First-principles data

1. In₂O₃ with an amorphous structure, In atom (with a share of the trapped electrons; neighbours O at 2.12, 2.13, 2.24 and 2.57 Å; nearest metal In at 2.86 Å; 1.87 Å from the defect) at an O vacancy (charge 0; the missing O was bonded to 4 In; nearest metals In at 1.9 Å, In at 2.1 Å, In at 2.3 Å, In at 2.8 Å and In at 3.9 Å): r2SCAN (remark: such values missed their lab check, which had only other elements; a learned potential made the glass; the structure isn't a minimum in HSE06; it may ionize in a larger cell) ¹¹⁵In quadrupolar coupling constant C_Q -264 MHz, electric-field-gradient (EFG) asymmetry η 0.26
2. monoclinic hafnium(IV) oxide, Sr-on-Hf substitution complexed with a Sn-on-Hf substitution, charge -1, spin 1/2, about C1 symmetry, nucleus: Sr with 7 O at 2.27 to 2.52 Å, part of the defect, 4.45 Å from the atom with the most spin: r²SCAN on HSE06 geometries (remark: this charge is never the stable one; the isotropic part lacks core polarization) ⁸⁷Sr Fermi contact constant a -16.2 MHz, b(⁸⁷Sr) (hyperfine convention A∥ = a + 2b) -3.72 MHz
3. lead zirconate titanate 50/50 (Pb₂ZrTiO₆) (R3m, No. 160), Fe-on-Zr substitution: HSE06 (remark: less sure for a partly filled d or f shell; a charge may not be stable; the carriers may be the host's own; the host's gap is unsure; this method missed its lab check) ε(2-/3-) − Ev 3.25 eV, Ec − ε(2-/3-) 0.67 eV, ε(3-/4-) − Ev 3.48 eV, Ec − ε(3-/4-) 0.44 eV
4. α-cristobalite SiO₂(101) surface with 4.9 single silanol groups per nm², S atom (in C2H6OSSb; bonded to H and Sb) of the adsorbed product of the step O-Sb(OEt)2* + H2S → O-Sb(OEt)(SH)* + EtOH (earlier: Sb(OEt)3 binds at O-H and loses OEt as EtOH), coverage 0.61 × 10¹⁴ cm⁻²: r²SCAN ΔSCF on r²SCAN+rVV10 geometries (remark: its lab check passed, but had no case like this; the product may have lower forms; less sure, as electrons probably drifted into a level that the hole pulls down) S 2p3/2 binding energy (referenced to the vacuum level of the adsorbate-free surface, calibrated to one measured line) 168.29 eV
5. Al on Hf's site near the interface of monoclinic HfO2(001) on amorphous SiO2, distance from interface 2 into m-HfO₂: 0.6 Å, site bonded to 7 oxygen atoms: HSE06 (remark: one site in one model; involves a charge at which the stack's own anions bond to each other; this method missed its lab check) effective Hubbard correlation energy U of the defect at charge 0 0.05 eV
6. surface reaction N₂H₄(ads) → 2 NH₂(ads) on Mo(110) with C₆H₆ preadsorbed at a coverage of 1.7 nm⁻², supercell area of 1.75 nm²: RPBE//rev-vdW-DF2 (remark: the clean surface's cell may differ in width) change in transition-state energy from the clean surface, with both energies relative to the gas 0.45 eV
7. α-quartz germanium(IV) oxide, F-on-O substitution complexed with an Al-on-Ge substitution, charge -1, spin 1/2, about C1 symmetry, nucleus: O with 2 Ge at 1.73 to 1.76 Å, 3.29 Å from the atom with the most spin: r²SCAN on HSE06 geometries (remark: this charge is never the stable one; in a test radical the isotropic part was over 25% off the all-electron value) ¹⁷O hyperfine coupling (Axx + Ayy + Azz)/3 -14.8 MHz, ¹⁷O dipolar hyperfine coupling T (A∥ = a_iso + 2T) -0.84 MHz
8. scission by HF(aq) with H₃PO₄(aq) of the Si–N bond in the Si(NHSiH₃)(NH₂)₂-NHSiH₃ cluster model of SiN_x, explicit solvation by 3 extra waters, 1 molar etchant in preassociated form, associative channel: ωB97M-V/SMD//B3LYP-D4 (remark: this method missed its lab check) electronic energy of the pre-reaction complex with respect to the separated reactants -82.9 kJ/mol, electronic energy of the first transition state (Si-F bond formation) relative to the separated reactants -72.4 kJ/mol, ΔE_elec of the first intermediate (adduct) vs. separated reactants -167.7 kJ/mol, Eel(TS2, Si–O forming) − Eel(separated reactants) -128.4 kJ/mol, electronic energy change on forming the second intermediate (an adduct) from the isolated reactants -152.0 kJ/mol, ΔE‡ of TS3 for 2 H transfers, measured from the separated reactants -126.7 kJ/mol
9. amorphous In-Zn oxide (In:Zn = 1:3), O atom (neighbours In at 2.16 Å (which has 5 O), In at 2.21 Å (5 O), In at 2.32 Å (5 O), Zn at 2.48 Å (5 O); 1.65 Å from the defect) at an O vacancy (charge +2; the missing O was bonded to 3 In and 1 Zn; nearest metals In at 2.0 Å, Zn at 2.3 Å, In at 2.4 Å, In at 2.7 Å and In at 3.5 Å): LAK on r²SCAN geometries (remark: such values missed their lab check; a learned potential made the glass; includes a lasting rearrangement of the glass) ¹⁷O C_Q -2.30 MHz, electric-field-gradient (EFG) asymmetry η 0.19
10. the reaction BH3* + F* → BH2* + HF* on Ir(211) precovered with 12.8 F per nm², 1.09 nm² cell: optB88-vdW//rev-vdW-DF2 (remark: not checked against measurements; the layer rearranges into a higher form than its reference, and a lower one may exist; a bond is so stretched that an adsorbate may be little more than its pieces; an adsorbed state may be short-lived) reaction energy with each species adsorbed separately -0.68 eV
11. gas-phase ion-pair formation e⁻ + Co(acac)(C2H4) → Co(acac)⁻ + C2H4⁺ + e⁻, acac: acetylacetonato: PBE0-D3(BJ)//ωB97X-D3(BJ) (remark: not checked against measurements) thermochemical onset at 0 K 11.53 eV
12. TiAlN₂ (titanium aluminum nitride) (I4₁/amd, No. 141), Ar trapped at a vacancy of Al, Ar next to 6 N and 3 Ti and 5 Al, one Ti atom moved from its own site to a site of Al, including the vacancy's formation, Ar taken from Ar gas, removed Al referred to the pure element: r2SCAN (remark: not checked against measurements) dissolution energy neglecting zero-point vibrations 9.81 eV, heat of solution with zero-point correction 9.87 eV
13. one substitutional tin atom on the molybdenum sublattice 1.2 Å below the hexagonal MoSi₂(101̄1) surface terminated by silicon, structural relaxation displaces tin from the site: rev-vdW-DF2 height of the tin atom over the uppermost atoms of the pristine surface 0.04 angstrom, Sn displacement from the ideal lattice site 1.41 angstrom, nearest Sn–Si separation 2.72 angstrom, nearest Sn–Mo separation 3.04 angstrom, partial charge on Sn from Bader analysis 0.29 e, maximum relaxation distance of any host atom 0.53 angstrom
14. the reaction Al(C2H5)F* → AlF* + C2H5* on Al-terminated NiAl(100): optB88-vdW//rev-vdW-DF2 (remark: the same calculation in rev-vdW-DF2 missed its lab check) activation barrier relative to the adsorbed reactant 0.47 eV
15. TiSi₂ (Strukturbericht C54), (131) twin boundary, Ta on Ti site, one impurity atom per 0.73 nm², a being the shortest cell edge and c the longest: RPBE (remark: not checked against measurements) Rice-Wang embrittlement energy per solute atom, signed negative for embrittlers and positive for cohesion enhancers, solute not redistributed after cleavage 0.60 eV
16. beta-Si3N4 (P63/m), Ti on Si's site next to interstitial H, net spin 1 μB at charge -2 and 0 μB at charge -3, in a metastable form at charge -2: r2SCAN (remark: the pair isn't bound at some charges; this method missed its lab check) ε(2-/3-) − Ev 4.60 eV, Ec − ε(2-/3-) 0.39 eV
17. gas-phase dissociative ionization e⁻ + FeCpEt(CO)2 → FeCp(CO)2 + C2H5⁺ + 2 e⁻: r²SCAN-D4//ωB97X-D3(BJ) (remark: not checked against measurements) thermochemical onset at 0 K 9.90 eV
18. copper dialuminide (CuAl₂) (I4/mcm, No. 140), free-standing 3.11 nm thick (110) film, 29 atomic layers, Al termination on both faces, as-cut d12 = 1.35 Å to the subsurface Al layer, ordered F overlayer on the top face, coverage 4.9 atoms nm⁻²: r2SCAN density of states at the Fermi energy per conductor atom 0.302 states/(eV atom)
19. monoclinic gallium sesquioxide, H at an interstitial site complexed with a missing Ga atom, Ga site surrounded by 4 O atoms averaging 1.84 Å away, m_tot(q = -1) = 1 μB, m_tot(q = -2) = 0 μB, q = -2 not in its ground-state configuration: HSE06 + one-dimensional multiphonon theory (remark: such values missed their lab check badly, and real capture can be far faster) direct multiphonon-emission cross section for conduction-band electron capture at room temperature, q = -1 1.9e-18 cm², direct multiphonon-emission cross section for conduction-band electron capture at 150 K, q = -1 3.9e-19 cm², direct multiphonon-emission cross section for conduction-band electron capture at 450 K, q = -1 4.5e-18 cm², direct multiphonon rate coefficient for electron capture at room temperature into the defect with initial charge q = -1 4.2e-11 cm³/s, local Arrhenius activation energy of the electron-capture cross-section σn at about 300 K, trap charge -1 before capture 0.06 eV
20. h-boron nitride, Mg-on-B substitution complexed with a B antisite on the N site, at the measured lattice, charge +2, spin 1/2, about Cs symmetry, nucleus: N with 3 B at 1.45 to 1.49 Å, 3.11 Å from the atom with the most spin, mean of 2 alike: HSE06 a_iso(¹⁴N) 0.97 MHz, nitrogen-14 anisotropic hyperfine parameter (A∥ − a)/2 1.41 MHz, CQ(¹⁴N) 0.96 MHz, EFG asymmetry (Vxx − Vyy)/Vzz 0.50, net spin within the atom's Voronoi cell 0.025 electrons, local s-channel spin population (PAW-sphere projection) 0.001 electrons
21. atomic carbon adsorbed on the Si-terminated (112) surface of tetragonal WSi₂ with 14.5 preadsorbed silicon atoms per nm², supercell area of 1.24 nm²: rev-vdW-DF2 (remark: the search may have missed a lower arrangement of the layer) nearest-neighbour C_ads–Si_surf distance 1.80 angstrom
22. amorphous In-Ga oxide (In:Ga = 1:2), O atom (bonded to 1 In and 2 Ga; 3.01 Å from the defect) at interstitial H (charge +1; as a hydroxyl; nearest metals Ga at 2.4 Å, Ga at 2.5 Å, In at 2.6 Å, Ga at 2.9 Å and In at 3.3 Å): HSE06 on r²SCAN geometries (remark: such values missed their lab check; a learned potential made the glass; includes a lasting rearrangement of the glass) ¹⁷O C_Q 5.25 MHz
23. a single V adatom on Pt(100): RPBE (remark: the same calculation in r2SCAN+rVV10 missed its lab check on metal adatoms; functionals disagree on its spin) ΔE_ads from the free atom (negative = exothermic) -5.846 eV
24. hydroxylated wurtzite ZnO(0001), with 5.6 bridging OH per nm², surface O atom (bonded to H and 2 Zn; accepting an H bond from O; 0.1 Å above the adsorbate-free surface's top heavy atom; one of 2 alike) beside intact adsorbed Hf(NMe2)4, coverage 0.92 per nm²: PBEsol ΔSCF on r²SCAN+rVV10 geometries (remark: its lab check passed, but had no case like this; the slab has an unscreened polarization field; the slab's own field lowers the top's lines by roughly 0.2 eV against the substrate's; a bond of the surface opens) O 1s binding energy (referenced to the vacuum level of the adsorbate-free surface, calibrated to one measured line) 534.24 eV, O 1s relative binding energy (substrate line set to zero) 0.71 eV